First-principles data

r2SCAN predicts that P42/nmc tetragonal Hf0.5Zr0.5O2, Ga on 6.25% of cation sites, compensating O vacancies on 1.56% of O sites (in-plane lattice fixed to the polar phase's (111) plane at +3% biaxial strain, most stable orientation of this phase, one Hf15Zr15Ga2O63 special quasirandom structure) (remark: the same calculation in r2SCAN+rVV10 missed its lab check; the tetragonal cell is distorted, and is tetragonal only on average) has a ⟨ε^S⟩, static relative permittivity of 40.8, a strain-clamped static relative permittivity normal to the film, c axis at about 55° to the normal of 32.5, a smallest principal component of the clamped static dielectric tensor of 18.8, a middle eigenvalue of the static dielectric tensor at fixed strain of 36.7 and a greatest principal value of the static relative permittivity tensor at zero strain change of 67.0.
r2SCAN+rVV10 gives monoclinic (P21/c) Hf0.5Zr0.5O2 with La on 6.25% of the cation sites and compensating vacancies on 1.56% of the O sites (clamped to the polar phase's (001) plane at -2% biaxial strain, in its own lowest orientation, one quasi-random Hf15Zr15La2O63 cell) (remark: not checked against measurements) a ⟨ε^S⟩, static relative permittivity of 18.4, a clamped static out-of-plane κ for the long axis along the film normal and the 2-fold axis in the film plane of 16.3, a direction-averaged optical permittivity of 4.77, a smallest principal component of the clamped static dielectric tensor of 15.9, a middle eigenvalue of the static dielectric tensor at fixed strain of 19.2 and a greatest principal value of the static relative permittivity tensor at zero strain change of 20.0.
PBEsol predicts that tetragonal (P42/nmc) HfO2 with Sc on 6.25% of the cation sites and compensating vacancies on 1.56% of the O sites (clamped to the polar phase's (001) plane at 0% biaxial strain, in its own lowest orientation, one quasi-random Hf30Sc2O63 cell) (remark: the same calculation in r2SCAN+rVV10 missed its lab check; the tetragonal cell is distorted, and is tetragonal only on average) has a ⟨ε^S⟩, static relative permittivity of 28.8, an out-of-plane static permittivity at fixed strain, fourfold axis in plane of 33.5, a smallest principal component of the clamped static dielectric tensor of 20.1, a middle eigenvalue of the static dielectric tensor at fixed strain of 32.5 and a greatest principal value of the static relative permittivity tensor at zero strain change of 33.7.
LDA gives a perovskite cell of 8 SrHfO3 units with 4 of its strontium atoms replaced by calcium (one quasi-random cell, stress-free, space group Pm, pseudocubic axes a ≤ b ≤ c, single domain at 0 K and fixed strain) (remark: the same calculation in r2SCAN+rVV10 missed its lab check; the perovskite cell's tilts and polarity may come from its cation order) an average total (electronic + ionic) dielectric constant of 28.7, an εa(0) of 34.6, a total (electronic + ionic) dielectric constant along b of 27.5 and a static dielectric constant along c of 24.0.
LDA gives ZrO2 with the monoclinic P21/c structure and dual cation substitution by La (3.12%) and Nb (3.12%) (cell and ions relaxed to zero stress, single Zr30LaNbO64 SQS cell) a ⟨ε^S⟩, static relative permittivity of 20.3, a smallest principal component of the clamped static dielectric tensor of 16.4, a middle eigenvalue of the static dielectric tensor at fixed strain of 21.2 and a greatest principal value of the static relative permittivity tensor at zero strain change of 23.2.
PBEsol gives lanthanum and silicon co-doped monoclinic HfO2 (P21/c) on 6.25% and 3.12% of cation sites respectively, with 1.56% of O sites vacant for charge compensation (cell and ions relaxed to zero stress, single Hf29La2SiO63 SQS cell) a ⟨ε^S⟩, static relative permittivity of 19.0, a smallest principal component of the clamped static dielectric tensor of 15.8, a middle eigenvalue of the static dielectric tensor at fixed strain of 19.4 and a greatest principal value of the static relative permittivity tensor at zero strain change of 21.8.
r2SCAN+rVV10 gives HfO2:(Sc,F) in the polar Pca2₁ phase, 12.5% cation-site Sc and 6.25% anion-site F (cell and ions relaxed to zero stress, single Hf28Sc4O60F4 SQS cell) a ⟨ε^S⟩, static relative permittivity of 19.9, a static relative permittivity εr along the long axis a at constant strain of 18.0, a strain-clamped static dielectric constant εbb of 20.6 and an ε33^S (static, polar axis c) of 21.1.
PBEsol gives Pca2₁ Hf0.5Zr0.5O2 with 6.25% Ge on the cation sites ((001) epitaxial film, +1% biaxial strain, alloy modeled by one Hf15Zr15Ge2O64 SQS) (remark: not checked against measurements) a ⟨ε^S⟩, static relative permittivity of 27.0, a static dielectric constant normal to the film at fixed strain of 28.6, a direction-averaged optical permittivity of 5.27, a static relative permittivity εr along the long axis a at constant strain of 21.2, a strain-clamped static dielectric constant εbb of 31.2 and an ε33^S (static, polar axis c) of 28.6.
r2SCAN predicts that polar orthorhombic (Pca21) Hf0.5Zr0.5O2 with Mg on 6.25% of the cation sites and compensating vacancies on 3.12% of the O sites ((111) epitaxial film, 0% biaxial strain, alloy modeled by one Hf15Zr15Mg2O62 SQS) (remark: not checked against measurements) has a ⟨ε^S⟩, static relative permittivity of 23.5, a static dielectric constant normal to the film at fixed strain of 24.0, a direction-averaged optical permittivity of 4.72, a static relative permittivity εr along the long axis a at constant strain of 20.0, a strain-clamped static dielectric constant εbb of 24.5 and an ε33^S (static, polar axis c) of 26.1.
r2SCAN gives tetragonal (P42/nmc) ZrO2 with Gd on 6.25% of the cation sites, Ti on 3.12% of the cation sites and compensating vacancies on 1.56% of the O sites (stress-free, one quasi-random Zr29Gd2TiO63 cell) (remark: the same calculation in r2SCAN+rVV10 missed its lab check) a ⟨ε^S⟩, static relative permittivity of 41.2, a smallest principal component of the clamped static dielectric tensor of 21.4, a middle eigenvalue of the static dielectric tensor at fixed strain of 47.3 and a greatest principal value of the static relative permittivity tensor at zero strain change of 54.9.
r2SCAN+rVV10 with PBEsol's Born charges and ε∞ predicts that a perovskite cell of 8 SrTiO3 units with 4 of its titanium atoms replaced by zirconium (one quasi-random cell, stress-free, space group Cc, pseudocubic axes a ≤ b ≤ c, single domain at 0 K and fixed strain) (remark: this method missed its lab check; the cell is polar, so this may be a frozen ferroelectric's response; omits the quantum motion that keeps real SrTiO3 non-polar) has an average total (electronic + ionic) dielectric constant of 63.7, an εa(0) of 70.5, a total (electronic + ionic) dielectric constant along b of 60.3 and a static dielectric constant along c of 60.3.
r2SCAN predicts that polar orthorhombic (Pca2_1) HfO2, Zr on 50% of cation sites, dopants filling adjacent cation planes in turn, planes normal to the polar phase's c axis (Hf16Zr16O64 periodic cell, no epitaxial constraint, relaxed lattice) has a ⟨ε^S⟩, static relative permittivity of 23.6, a static relative permittivity εr along the long axis a at constant strain of 20.5, a strain-clamped static dielectric constant εbb of 25.9 and an ε33^S (static, polar axis c) of 24.5.
PBEsol gives monoclinic HfO2 in P21/c symmetry with an Si fraction of 6.25% on the cation sites, dopants occupying neighbouring cation planes in turn, the planes normal to c of the polar phase (Hf30Si2O64 periodic cell, no epitaxial constraint, relaxed lattice) a ⟨ε^S⟩, static relative permittivity of 18.8, a smallest principal component of the clamped static dielectric tensor of 15.8, a middle eigenvalue of the static dielectric tensor at fixed strain of 18.8 and a greatest principal value of the static relative permittivity tensor at zero strain change of 21.8.
HSE06 predicts that tetragonal (P42/nmc) HfO2 with Mg on 6.25% of the cation sites and compensating vacancies on 3.12% of the O sites (stress-free, one quasi-random Hf30Mg2O62 cell) (remark: the same calculation in r2SCAN+rVV10 missed its lab check; the tetragonal cell is distorted, and is tetragonal only on average) has a ⟨ε^S⟩, static relative permittivity of 36.6, a smallest principal component of the clamped static dielectric tensor of 19.0, a middle eigenvalue of the static dielectric tensor at fixed strain of 30.1 and a greatest principal value of the static relative permittivity tensor at zero strain change of 60.9.
HSE06 predicts that monoclinic (P21/c) ZrO2 with Y on 6.25% of the cation sites, Ga on 6.25% of the cation sites and compensating vacancies on 3.12% of the O sites (stress-free, one quasi-random Zr28Y2Ga2O62 cell) has a ⟨ε^S⟩, static relative permittivity of 18.7, a smallest principal component of the clamped static dielectric tensor of 16.3, a middle eigenvalue of the static dielectric tensor at fixed strain of 19.2 and a greatest principal value of the static relative permittivity tensor at zero strain change of 20.6.
PBEsol predicts that Sr-doped monoclinic HfO2 (P21/c) with Sr on 6.25% of cation sites and charge-compensating vacancies on 3.12% of O sites (cell and ions relaxed to zero stress, single Hf30Sr2O62 SQS cell) has a ⟨ε^S⟩, static relative permittivity of 18.6, a smallest principal component of the clamped static dielectric tensor of 15.9, a middle eigenvalue of the static dielectric tensor at fixed strain of 19.6 and a greatest principal value of the static relative permittivity tensor at zero strain change of 20.5.
PBEsol gives perovskite SrTiO3 ((110) film clamped to the lattice of SrMoO3, space group P1, pseudocubic axes a ≤ b, single domain at 0 K and fixed strain) (remark: the same calculation in r2SCAN+rVV10 missed its lab check; the cell is polar, so this may be a frozen ferroelectric's response; omits the quantum motion that keeps real SrTiO3 non-polar) an average total (electronic + ionic) dielectric constant of 119, an out-of-plane static κ of 121, an εa(0) of 128, a total (electronic + ionic) dielectric constant along b of 117 and a static dielectric constant along c of 112.
PBEsol predicts that monoclinic (P21/c) ZrO2 with Ge on 6.25% of the cation sites (stress-free, one quasi-random Zr30Ge2O64 cell) has a ⟨ε^S⟩, static relative permittivity of 20.5, a smallest principal component of the clamped static dielectric tensor of 17.3, a middle eigenvalue of the static dielectric tensor at fixed strain of 21.1 and a greatest principal value of the static relative permittivity tensor at zero strain change of 23.2.
r2SCAN+rVV10 predicts that Sr-doped monoclinic ZrO2 (P21/c) with Sr on 3.12% of cation sites and charge-compensating vacancies on 1.56% of O sites (in-plane lattice fixed to the polar phase's (001) plane at +1% biaxial strain, most stable orientation of this phase, one Zr31SrO63 special quasirandom structure) (remark: not checked against measurements) has a ⟨ε^S⟩, static relative permittivity of 20.6, a clamped static out-of-plane κ for the long axis along the film normal and the 2-fold axis in the film plane of 17.1, a direction-averaged optical permittivity of 4.86, a smallest principal component of the clamped static dielectric tensor of 16.8, a middle eigenvalue of the static dielectric tensor at fixed strain of 22.3 and a greatest principal value of the static relative permittivity tensor at zero strain change of 22.7.
LDA predicts that tetragonal (P42/nmc) Hf0.5Zr0.5O2 with Al on 6.25% of the cation sites and compensating vacancies on 1.56% of the O sites (clamped to the polar phase's (111) plane at +2% biaxial strain, in its own lowest orientation, one quasi-random Hf15Zr15Al2O63 cell) (remark: the same calculation in r2SCAN+rVV10 missed its lab check; the tetragonal cell is distorted, and is tetragonal only on average) has a ⟨ε^S⟩, static relative permittivity of 38.4, a strain-clamped static relative permittivity normal to the film, c axis at about 55° to the normal of 34.0, a smallest principal component of the clamped static dielectric tensor of 19.2, a middle eigenvalue of the static dielectric tensor at fixed strain of 44.8 and a greatest principal value of the static relative permittivity tensor at zero strain change of 51.2.
r2SCAN predicts that tetragonal P42/nmc ZrO2 with La substituting 12.5% of the cation sites and F substituting 6.25% of the anion sites (cell and ions relaxed to zero stress, single Zr28La4O60F4 SQS cell) (remark: the same calculation in r2SCAN+rVV10 missed its lab check; the tetragonal cell is distorted, and is tetragonal only on average) has a ⟨ε^S⟩, static relative permittivity of 38.9, a smallest principal component of the clamped static dielectric tensor of 22.4, a middle eigenvalue of the static dielectric tensor at fixed strain of 44.7 and a greatest principal value of the static relative permittivity tensor at zero strain change of 49.5.
r2SCAN gives polar orthorhombic (Pca21) ZrO2 with Ga on 6.25% of the cation sites and compensating vacancies on 1.56% of the O sites ((111) film at +1% biaxial strain, one quasi-random Zr30Ga2O63 cell) (remark: not checked against measurements) a ⟨ε^S⟩, static relative permittivity of 28.9, a static dielectric constant normal to the film at fixed strain of 30.4, a direction-averaged optical permittivity of 4.95, a static relative permittivity εr along the long axis a at constant strain of 21.7, a strain-clamped static dielectric constant εbb of 30.2 and an ε33^S (static, polar axis c) of 34.8.
r2SCAN predicts that Y-doped monoclinic Hf0.5Zr0.5O2 (P21/c) with Y on 6.25% of cation sites and charge-compensating vacancies on 1.56% of O sites (in-plane lattice fixed to the polar phase's (001) plane at +2% biaxial strain, most stable orientation of this phase, one Hf15Zr15Y2O63 special quasirandom structure) (remark: not checked against measurements) has a ⟨ε^S⟩, static relative permittivity of 18.5, a static out-of-plane κ at fixed strain, long and twofold axes in the film plane of 20.6, a direction-averaged optical permittivity of 4.60, a smallest principal component of the clamped static dielectric tensor of 16.0, a middle eigenvalue of the static dielectric tensor at fixed strain of 18.8 and a greatest principal value of the static relative permittivity tensor at zero strain change of 20.7.
r2SCAN+rVV10 with PBEsol's Born charges and ε∞ gives a superlattice of alternating (111) layers of perovskite SrTiO3 and SrSnO3 (2 and 2 cation planes in turn, stress-free, space group Pc, pseudocubic axes a ≤ b ≤ c, single domain at 0 K and fixed strain) (remark: this method missed its lab check; omits the quantum motion that keeps real SrTiO3 non-polar) an average total (electronic + ionic) dielectric constant of 54.6, a static dielectric constant along the stacking direction of 32.1, an εa(0) of 52.4, a total (electronic + ionic) dielectric constant along b of 55.7 and a static dielectric constant along c of 55.7.